DFT results

crystal  symmetry  case  functional  remark  result  measured
PrPt4In  F-43m  -  DFT-PBEsol  -  average volume per atom 18.1 Å³ per atom  -
Au4TiS4  I-42m  -  DFT-PBEsol  -  formation energy -0.22 eV/atom  -
NiAs-type TiTe  -  -  DFT-PBEsol  -  formation energy -0.69 eV/atom  -
Ti2Ag  I4/mmm  -  DFT-PBEsol  -  DOS near EF (about ±0.2 eV) 0.704 states/eV per atom; Fermi velocity averaged over the Fermi surface 3.377 10⁵ m/s  -
TaNbVC2  R3m  -  PET-OMAD-S (machine-learned potential)  -  frequency of the lowest Γ-point optical mode (negative values denote imaginary frequencies) 100.9 1/cm  -
MgHfO3  R32  -  DFT-PBE  -  calculated VBM–CBM gap 4.90 eV  -
NaLaZr2O6  Pmm2  at 3 GPa  HSE06@PBE  -  calculated VBM–CBM gap 5.43 eV  -
LuScO3  P3m1  -  DFT-PBEsol  -  calculated minimum direct band gap 3.929 eV  -
CdBr2  -  2D sheet  HSE06@PBE  -  electron affinity (EA) 3.80 eV  -
sodalite-type MgO  -  (001) in-plane biaxial strain of -2%  PBE0  -  calculated VBM–CBM gap 5.10 eV  unstrained MgO (Fm-3m): band gap = 7.77 eV
zinc-blende CdSe  F-43m  -  DFT (r2SCAN)  without LO-TO splitting  highest optical phonon frequency at Γ 164 1/cm  zone-centre TO phonon = 169 cm⁻¹ (zincblende, 300 K)
Na2Pt  P63/mmc  -  MACE-MPA-0 (machine-learned potential)  -  average volume per atom 21.5 Å³ per atom  -